With r²SCAN, we obtain for Al2GaP3 (I-4m2, No. 119) a theoretical electronic band gap of 1.90 eV. With r²SCAN, we obtain for GaCd2LiSe4 (I-4, No. 82) (remark: without LO-TO splitting) a highest-frequency Γ mode without LO–TO splitting of 354 cm-1. With GGA-PBEsol, we obtain for AlPt5Hf (P4/mmm, No. 123) a single-crystal elastic constant C33 of 300.5 GPa, a single-crystal elastic constant C44 of 109.7 GPa, a Hill-averaged Poisson ratio of 0.304, a longitudinal wave velocity of the polycrystalline aggregate of 4.467 km/s, an isotropic aggregate VS of 2.371 km/s and a θD^el of 313.7 K. Calculations on hexagonal diamond Si (uniaxially strained by -1% along [0001]) with LDA yield a min. optical phonon freq. at Γ (imag. as negative) of 89.93 cm-1.